silicon, defect pair of gallium on a lattice site and a silicon vacancy, lowest-energy structure taken separately for each charge by HSE06 hybrid DFT (remark: it may have changed its form; a charge isn't stable at this strain) → charge transition level ε(+1/0) relative to the VBM at -2% biaxial strain in the (001) plane, most favorable defect orientation -0.027 eV